Computed values

* BiGaS3 (bismuth gallium sulfide) in Ama2, free holes: HSE06+SOC Seebeck coefficient α for a doping density of 1e+18/cm³ at room temperature 614 uV/K, Seebeck coefficient α for a doping density of 1e+19/cm³ at room temperature 418 uV/K, Seebeck coefficient α for a doping density of 1e+20/cm³ at room temperature 231 uV/K, Seebeck coefficient α for a doping density of 1e+21/cm³ at room temperature 79 uV/K